| formula | system | theory | remark | result |
|---|---|---|---|---|
| amorphous InGaO_x (In/Ga = 1/1) | O atom (bonded to 2 In and 1 Ga; 3.76 Å from the defect) at an O vacancy (charge +2; the missing O was bonded to 2 In and 1 Ga; nearest metals In at 2.2 Å, In at 2.4 Å, Ga at 2.8 Å, Ga at 3.1 Å and Ga at 3.4 Å) | HSE06 on r2SCAN geometries | such values missed their lab check; a learned potential made the glass; includes a lasting rearrangement of the glass | ¹⁷O QCC (C_Q) 5.94 MHz |
| amorphous In-Ga-Zn-O (In:Ga:Zn = 2:1:3) | O atom (bonded to 1 In, 1 Ga and 1 Zn; 3.24 Å from the defect) at an O vacancy holding one H (charge +1; as H on metal; the missing O was bonded to 2 In, 1 Ga and 1 Zn; nearest metals In at 2.1 Å, In at 2.3 Å, Ga at 2.3 Å, Zn at 3.0 Å and Zn at 3.4 Å) | r2SCAN | such values missed their lab check; a learned potential made the glass | ¹⁷O QCC (C_Q) 4.46 MHz; asymmetry parameter of the nuclear quadrupole interaction 0.82 |
| amorphous In-Ga-Zn-O (In:Ga:Zn = 2:1:1) | O atom (of a hydroxyl; neighbours In at 2.16 Å (which has 5 O), In at 2.22 Å (6 O); H at 0.980 Å; 0.98 Å from the defect) at interstitial H (charge +1; as a hydroxyl; nearest metals Zn at 2.5 Å, In at 2.6 Å, In at 2.7 Å, In at 2.9 Å and In at 3.2 Å) | HSE06 on r2SCAN geometries | such values missed their lab check; a learned potential made the glass | ¹⁷O QCC (C_Q) -5.51 MHz; asymmetry parameter of the nuclear quadrupole interaction 0.39 |
| amorphous InGaZnO4 generated with a cooling rate of 3 K/ps | O atom (bonded to 2 In, 1 Ga and 1 Zn; 3.07 Å from the defect) at an O vacancy holding two H (charge 0; as two H on metals; the missing O was bonded to 2 In and 1 Ga; nearest metals Ga at 1.9 Å, In at 2.0 Å, In at 2.5 Å, Zn at 3.1 Å and Ga at 3.4 Å) | HSE06 on r2SCAN geometries | such values missed their lab check; a learned potential made the glass | ¹⁷O QCC (C_Q) -2.06 MHz |
| amorphous In-Ga-Zn-O (In:Ga:Zn = 5:1:6) | O atom (bonded to 3 In and 1 Zn at 2.01 to 2.32 Å), pristine, quenched model 4 | LAK on r2SCAN geometries | such values missed their lab check; a learned potential made the glass | ¹⁷O QCC (C_Q) 3.56 MHz |
| amorphous In-Ga-Zn-O (In:Ga:Zn = 3:2:1) | O atom (bonded to 2 In, 1 Ga and 1 Zn; to 1 In, 1 Ga and 1 Zn without the defect; 3.49 Å from the defect) at interstitial H (charge +1; as a hydroxyl; nearest metals Ga at 2.4 Å, Ga at 2.7 Å, In at 2.8 Å, Ga at 3.1 Å and Ga at 3.4 Å) | HSE06 on r2SCAN geometries | such values missed their lab check; a learned potential made the glass | ¹⁷O QCC (C_Q) -3.37 MHz |
| amorphous In-Ga-Zn-O (In:Ga:Zn = 4:1:1) | O atom (bonded to 2 In and 1 Zn; to 3 In and 1 Zn without the defect; 3.34 Å from the defect) at an O vacancy (charge 0; the missing O was bonded to 3 In and 1 Zn; nearest metals In at 1.9 Å, In at 2.0 Å, In at 2.4 Å, Zn at 2.7 Å and Ga at 3.6 Å) | r2SCAN | such values missed their lab check; a learned potential made the glass; it may ionize in a larger cell | ¹⁷O QCC (C_Q) 5.85 MHz; asymmetry parameter of the nuclear quadrupole interaction 0.16 |
| amorphous InZnO_x (In/Zn = 2/1) | O atom (bonded to 3 In and 1 Zn; 3.78 Å from the defect) at an O vacancy holding two H (charge 0; as two H on metals; the missing O was bonded to 2 In and 2 Zn; nearest metals In at 2.1 Å, Zn at 2.2 Å, Zn at 2.3 Å, In at 2.3 Å and Zn at 3.3 Å) | LAK on r2SCAN geometries | such values missed their lab check; a learned potential made the glass | ¹⁷O QCC (C_Q) -2.91 MHz |
| amorphous In2O3 (a-In2O3) | O atom (bonded to 3 In at 2.08 to 2.29 Å), pristine, quenched model 2 | r2SCAN | such values missed their lab check; a learned potential made the glass; the sign means little, as η is near 1 | ¹⁷O QCC (C_Q) 4.46 MHz; asymmetry parameter of the nuclear quadrupole interaction 0.97 |
| amorphous In-Ga-Zn-O (In:Ga:Zn = 3:1:1) | O atom (bonded to 3 In and 1 Ga at 1.95 to 2.25 Å), pristine, quenched model 4 | HSE06 on r2SCAN geometries | such values missed their lab check; a learned potential made the glass | ¹⁷O QCC (C_Q) 2.66 MHz |
| amorphous GaZnO_x (Ga/Zn = 1/1) | O atom (bonded to 1 Ga and 2 Zn; 3.12 Å from the defect) at an O vacancy (charge 0; the missing O was bonded to 2 Ga and 2 Zn; nearest metals Zn at 1.7 Å, Ga at 1.8 Å, Ga at 1.8 Å, Zn at 2.6 Å and Zn at 3.1 Å) | HSE06 on r2SCAN geometries | such values missed their lab check; a learned potential made the glass; the sign means little, as η is near 1 | ¹⁷O QCC (C_Q) 4.75 MHz |
| amorphous In-Ga-Zn-O (In:Ga:Zn = 1:3:2) | O atom (of a hydroxyl; neighbours Zn at 2.00 Å (which has 4 O), Zn at 2.06 Å (4 O), In at 2.26 Å (5 O); H at 1.000 Å; 1.0 Å from the defect) at interstitial H (charge +1; as a hydroxyl; nearest metals Zn at 2.5 Å, In at 2.5 Å, Ga at 2.5 Å, Zn at 2.6 Å and In at 2.7 Å) | LAK on r2SCAN geometries | such values missed their lab check; a learned potential made the glass | ¹⁷O QCC (C_Q) -3.07 MHz; asymmetry parameter of the nuclear quadrupole interaction 0.68 |